DFT results

magnesium hafnium oxide (MgHfO3) (P4mm, #99) by PBEsol -> calculated bandgap 2.0 eV
titanium tin selenide (TiSnSe4) (P3m1, #156) by B3PW91 (remark: doubtful: the step to a band edge, which was taken from another method's bands, may not hold here) -> calculated bandgap 0.9 eV
CoGePt3Si3 (Pm, #6), at 16 GPa by PBEsol -> N(E) within ~0.2 eV of EF 0.250 states/eV per atom
Sc2Ga2SiO8 (C2/m) by SevenNet-0 (machine-learned potential) -> lowest zone-center optical phonon frequency (negative if imaginary) 81.38 1/cm
cobalt nickel silicide (Co2NiSi6) (Immm, #71), at 10 GPa by PBE -> mean atomic volume 12 Å^3/atom
BiLaOS2 (P4/nmm, #129), under uniaxial strain of +1.5% in the [110] direction by PBE+D3(BJ) -> mean atomic volume 23 Å^3/atom
BrFe2P (P4mm, #99), (100)-layered antiferromagnetic order by PBE+D3(BJ) -> mean atomic volume 18 Å^3/atom
molybdenum ruthenium silicide (MoRuSi) (F-43m, #216), fixed MoCoSi cell by optB88-vdW -> N(E) within ~0.2 eV of EF 0.154 states/eV per atom, mean Fermi velocity ⟨vF⟩ 4.307 10⁵ m/s